DFT results

Co2Rh4Ni5 (P-1) | HSE06 hybrid DFT (remark: doubtful) | E_f -0.2 eV per atom
PbFBr, sheet, on the lattice of PbFI | r2SCAN meta-GGA | CBM effective mass 0.49 m0
In2Ga5Sb7 (R3m) | PET-OMat-S+D3(BJ) (machine-learned potential) | G_Hill 24.53 GPa | Hill-averaged Young's modulus 62.70 GPa | elastic modulus C11 83.55 GPa | elastic modulus C12 30.34 GPa | elastic modulus C13 25.87 GPa | elastic modulus C33 92.90 GPa
cubic Na2LiFeH6 (Fm-3m, cubic) | PET-OMat-S (machine-learned potential) | longitudinal wave speed c_L in a polycrystal 6.030 km/s | aggregate shear-wave velocity V_S 3.573 km/s | elastic Debye temperature θ_D 562.2 K
tetragonal TaCo4Al5 (P4/mmm, tetragonal), +1% biaxial strain in the (001) plane, other dimensions held | HSE06 hybrid DFT | calculated band-gap energy 0.0 eV
tetragonal Pb4Hf3O10 (I4/mmm, tetragonal) | LAK | direction-averaged hole mass m_h (harmonic mean) 0.674 m0
monoclinic KRb5Cu2Br4 (C2/m, monoclinic), on the lattice of KRb5Au2Br4 | DFT (PBEsol) | elastic Debye temperature θ_D 133.7 K
tetragonal PrMnTiSn2 (I-4m2, tetragonal) | PBEsol+SOC (remark: doubtful) | net magnetization 0.8 Bohr magnetons per atom
rhombohedral NaLaIn2I6 (R3, rhombohedral), -3% uniaxial strain along [0001] | PET-OMat-S (machine-learned potential) | ΔE vs. the undeformed cell 1.044 meV per atom | tension-positive uniaxial stress -0.232 GPa
Mg5ZnS4TeSe (Pm) | DFT (PBEsol) | V/N 24 Å³ per atom
cubic BaTaO3 (Pm-3m, cubic) | DFT (PBEsol) | E_f -3.0 eV per atom
monoclinic Ca4GeTe2S3 (C2, monoclinic) | DFT (PBEsol) | V/N 26 Å³ per atom
tetragonal Nb2Mg (I4/mmm, tetragonal) | HSE06 hybrid DFT | V/N 19 Å³ per atom
monoclinic Cu2Co2TeO6 (C2/m, monoclinic) | r2SCAN meta-GGA | net magnetization 0.5 Bohr magnetons per atom
rhombohedral ZrNb3Co (R3m, rhombohedral) | PET-OMat-S (machine-learned potential) | elastic modulus C44 44.11 GPa | Poisson's ratio (Hill) 0.378 | longitudinal wave speed c_L in a polycrystal 4.955 km/s | aggregate shear-wave velocity V_S 2.194 km/s | elastic Debye temperature θ_D 284.7 K
NbRhNi2 (P4/mmm) | RPA@PBEsol (remark: doubtful: it includes the strain energy of another functional's geometry) | E_f -0.4 eV per atom
tetragonal NaBaAgTiS4 (I-4, tetragonal) | HSE06 hybrid DFT | calculated direct band gap 2.064 eV | direction-averaged hole mass m_h (harmonic mean) 0.721 m0
trigonal CsCaSbCl6 (P312, trigonal), +0.5% biaxial strain in the (0001) plane | DFT (PBEsol) | onset of the high-absorption region (α ≥ 10/μm) 3.562 eV | reflectance (589 nm) 11.08 % | refractive index at 589 nm 1.998 | extinction coefficient at 589 nm 0.000 | refractive index at 193 nm 1.008 | extinction coefficient at 193 nm 0.217
monoclinic MoSeTe (Pm, monoclinic), -0.5% biaxial strain in the (001) plane | MS1 | average DOS within approximately ±0.4 eV of the Fermi level 0.269 states/eV per atom
Hf2AlC MAX phase | r2SCAN meta-GGA | V/N 17 Å³ per atom
monoclinic Mg4MnCd3S4Te4 (Cm, monoclinic), +4.5% uniaxial strain along [010] | r2SCAN meta-GGA (remark: doubtful) | direction-averaged hole mass m_h (harmonic mean) 0.711 m0
monoclinic C4H7I2NS2 (Cc, monoclinic), at 10 GPa | rVV10 (remark: without LO-TO splitting) | highest phonon wavenumber at q = 0 (without LO–TO splitting) 3197 cm⁻¹
trigonal Pb5CdSeTe5 (P3m1, trigonal), -2.4% biaxial strain in the (0001) plane, other dimensions held | HSE06 hybrid DFT (remark: doubtful: two programs disagree under PBEsol) | ΔE vs. the undeformed cell 12.34 meV per atom
BaZrO3 (I4/mcm), +2.25% shear strain between [100] and [001] | rigid-ion Morse (force field) (remark: doubtful) | ΔE vs. the undeformed cell 1.934 meV per atom | shearing stress 1.864 GPa
trigonal TaOsAgO6 (P312, trigonal), +2% biaxial strain in the (0001) plane, other dimensions held | r2SCAN meta-GGA | average DOS within approximately ±0.2 eV of the Fermi level 0.249 states/eV per atom | spin polarisation of the electronic states near the Fermi level 99.74 % | largest single-site spin moment (m_max) 1.598 μ_B | ΔE vs. the undeformed cell 9.652 meV per atom | ⟨σ_∥⟩ (tension positive) 6.437 GPa
monoclinic N2S3O2 (C2/c, monoclinic) | DFT-LDA (remark: doubtful: it includes the strain energy of another functional's geometry) | E_f -0.4 eV per atom
C6H6N4O2 (P-1), +2% biaxial strain in the (100) plane, other dimensions held | HISS (remark: doubtful) | CBM effective mass 2.13 m0
tetragonal FeNi9Cu2 (P4/mmm, tetragonal), -1.2% uniaxial strain along [001] | mTASK | net magnetization 0.8 Bohr magnetons per atom
Ni2Ge (P-62m), +1% biaxial strain in the (0001) plane | PET-OMat-S (machine-learned potential) | V/N 12 Å³ per atom
InS (I4/mmm), at 0.5 GPa | HSE06 hybrid DFT | cell parameter a 3.971 Å | c lattice constant 11.19 Å | calculated density 5.528 g/cc | mean NN distance 2.504 Å | shortest center-to-vertex distance in the S coordination polyhedron 2.504 Å | first-shell S bond distance (max.) 2.825 Å; vs lab value: InS (Pnnm) at ambient pressure: density 5.18 g/cm³
V3AlN2 (P63/mmc) | SevenNet-l3i5 (machine-learned potential) | bulk modulus 183 GPa
triclinic Ta2O5 (P-1, triclinic) | r²SCAN+D3(BJ) | CBM effective mass 1.24 m0